{"compound": "hafnon (HfSiO₄)", "system": "Al substituting for Si (Al(Si)), charge -1, atom: Si with 4 O at 1.62 to 1.63 Å, 3.6 Å from the defect", "method": "r2SCAN", "Si Bader charge q (ground state) [e]": 3.19, "Δq_Bader(Si) relative to the pristine bulk [e]": 0.00}
{"compound": "α-quartz SiO2", "space_group": "P3221", "system": "C on Si's site next to F on O's site, charge +1", "method": "r2SCAN", "q_Bader(Si) for one atom 3.3 Å from the defect center [e]": 3.23, "q_Bader(O) for one atom 3.5 Å from the defect center [e]": -1.61, "q_Bader(O) for one atom 3.6 Å from the defect center [e]": -1.61, "q_Bader(O) for one atom 3.8 Å from the defect center [e]": -1.61, "q_Bader(O) for one atom 4.0 Å from the defect center [e]": -1.61, "mean QTAIM charge q(O) of 2 atoms 4.2 Å from the centre of the defect [e]": -1.62}
{"compound": "β-Si3N4(0001) with 6.0 F and 6.0 NH per nm²", "system": "surface Si atom (bonded to 3 N, and to C of the adsorbate; 1.2 Å below the adsorbate-free surface's top heavy atom) beside reacted AlMe2(OiPr) (split into C4H10AlFO (with F from the slab, on F) and CH3 (on Si)), surface coverage 0.67 nm⁻²", "method": "r2SCAN on r2SCAN+rVV10 geometries", "remark": "other products may be lower", "ground-state QTAIM charge of Si [e]": 3.01, "QTAIM charge of Si in the presence of the core hole, including the hole's charge [e]": 2.75}
{"compound": "4H-SiC", "space_group": "P63mc", "system": "interstitial H, 4H polytype, charge +1", "method": "r2SCAN", "mean QTAIM charge q(Si) of 2 atoms 2.8 Å from the centre of the defect [e]": 2.72, "q_Bader(C) for one atom 2.8 Å from the defect center [e]": -2.73, "q_Bader(C) for one atom 2.9 Å from the defect center [e]": -2.73, "q_Bader(Si) for one atom 3.0 Å from the defect center [e]": 2.74, "mean QTAIM charge q(C) of 2 atoms 3.1 Å from the centre of the defect [e]": -2.73, "q_Bader(C) for one atom 3.3 Å from the defect center [e]": -2.73}
{"compound": "bare Si(100), with buckled dimers (p(2×2))", "system": "surface Si atom (bonded to 3 Si, and to P of the adsorbate; 0.5 Å below the adsorbate-free surface's top heavy atom) beside intact adsorbed PH3, coverage 0.85 per nm²", "method": "r2SCAN on r2SCAN+rVV10 geometries", "ground-state QTAIM charge of Si [e]": 0.09, "QTAIM charge of Si in the presence of the core hole, including the hole's charge [e]": -0.83}
{"compound": "bare, unpassivated (001) surface of the C54 polymorph of TiSi₂", "system": "surface Si atom (bonded to 3 Si and 4 Ti, and to O of the adsorbate; level with the adsorbate-free surface's top heavy atom) beside intact adsorbed EtCOOH, surface coverage 0.64 nm⁻²", "method": "r2SCAN on r2SCAN+rVV10 geometries", "remark": "the thin slab distorts; the surface is metastable, as it has a lower form; a bond of the surface opens", "ground-state QTAIM charge of Si [e]": 0.14, "QTAIM charge of Si in the presence of the core hole, including the hole's charge [e]": -0.40}
{"compound": "bare NiSi(010), in the setting Pnma, whose b is the shortest axis", "system": "surface Si atom (bonded to 4 Ni and Si, and to O of the adsorbate; level with the adsorbate-free surface's top heavy atom) beside intact adsorbed MeOH, coverage 0.89 per nm²", "method": "r2SCAN on r2SCAN+rVV10 geometries", "remark": "the thin slab distorts; the surface is metastable, as it has a lower form", "ground-state QTAIM charge of Si [e]": 0.75, "QTAIM charge of Si in the presence of the core hole, including the hole's charge [e]": 0.04}
{"compound": "bare (-111) surface of monoclinic HfO₂", "system": "Si atom (bonded to 4 Cl, and to O of the surface) of intact adsorbed SiCl4, surface coverage 0.76 nm⁻²", "method": "r2SCAN on r2SCAN+rVV10 geometries", "remark": "at best metastable, as a reacted form is lower", "ground-state QTAIM charge of Si [e]": 2.93, "QTAIM charge of Si in the presence of the core hole, including the hole's charge [e]": 2.33, "core-hole-induced increase in the adsorbate's Bader electron count (overestimates CT)": 0.30}
{"compound": "alpha-Al₂O₃", "system": "Si-H pair (Si(Al)–Hᵢ), charge 0, atom: Si with 1 H at 1.39 Å and 5 O at 1.75 to 1.95 Å, part of the defect", "method": "r2SCAN", "Si Bader charge q (ground state) [e]": 3.05}
{"compound": "CoSi₂(111) without adsorbates, its outer trilayer consisting of one Co plane between two Si planes", "system": "surface Si atom (bonded to 3 Co and 3 Si, and to O of the adsorbate; 0.1 Å below the adsorbate-free surface's top heavy atom) beside reacted CF3COOH (split into OH (on Co and Si) and C2F3O (on Co and Si)), surface coverage 0.91 nm⁻²", "method": "r2SCAN on r2SCAN+rVV10 geometries", "remark": "other products may be lower", "ground-state QTAIM charge of Si [e]": 1.11, "QTAIM charge of Si in the presence of the core hole, including the hole's charge [e]": 0.26}
{"compound": "bare W(110) slab", "system": "Si atom (bonded to 2 H and N, and to 2 W of the surface; one of 2 alike) of intact adsorbed trisilylamine, surface coverage 0.88 nm⁻²", "method": "r2SCAN on r2SCAN+rVV10 geometries", "remark": "partly dissociated, with a bond stretched by over 18%; at best metastable, as a reacted form is lower", "ground-state QTAIM charge of Si [e]": 1.95, "QTAIM charge of Si in the presence of the core hole, including the hole's charge [e]": 1.02, "core-hole-induced increase in the adsorbate's Bader electron count (overestimates CT)": 1.25}
{"compound": "Si on Ta's site in amorphous Ta75Si25", "system": "mean over sites", "method": "r2SCAN", "remark": "a learned potential made the glass", "net Bader charge of Si [e]": -0.80, "volume enclosed by the zero-flux surfaces around Si [Å^3]": 16.6, "magnetic moment of Si [Bohr magnetons]": 0.0, "nearest-neighbor distance of Si [angstrom]": 2.47}
{"compound": "bare NiAl(110)", "system": "Si atom (bonded to 2 H, and to 2 Ni of the surface) of intact adsorbed SiH2I2, coverage 1.08 per nm²", "method": "r2SCAN on r2SCAN+rVV10 geometries", "remark": "partly dissociated, with a bond stretched by over 18%", "ground-state QTAIM charge of Si [e]": 1.50, "QTAIM charge of Si in the presence of the core hole, including the hole's charge [e]": 0.52, "core-hole-induced increase in the adsorbate's Bader electron count (overestimates CT)": 1.31}
{"compound": "bare Ir(111) slab", "system": "Si atom (bonded to 2 N and 2 C) of intact adsorbed SiMe2(NMe2)2, surface coverage 0.98 nm⁻²", "method": "r2SCAN on r2SCAN+rVV10 geometries", "remark": "the hole is probably overscreened in this small cell", "QTAIM charge of Si in the presence of the core hole, including the hole's charge [e]": 2.26, "core-hole-induced increase in the adsorbate's Bader electron count (overestimates CT)": 0.51}
{"compound": "orthorhombic MoN", "space_group": "Pnma", "system": "Si substituting for Mo (Si(Mo))", "method": "r2SCAN", "Si Bader charge [e]": 3.03, "local magnetic moment on Si [Bohr magnetons]": 0.0, "relaxation volume ΔV_rel [Å^3]": -3.2, "minimum Si-N distance [angstrom]": 1.92}
{"compound": "Mo(110) surface with a 1/2 ML (2×1) oxygen overlayer in threefold sites", "system": "Si atom (bonded to 3 H, and to 2 Mo of the surface) of intact adsorbed Si2H6, surface coverage 0.89 nm⁻²", "method": "r2SCAN on r2SCAN+rVV10 geometries", "remark": "partly dissociated, with a bond stretched by over 18%", "ground-state QTAIM charge of Si [e]": 1.60, "QTAIM charge of Si in the presence of the core hole, including the hole's charge [e]": 0.70, "core-hole-induced increase in the adsorbate's Bader electron count (overestimates CT)": 0.94}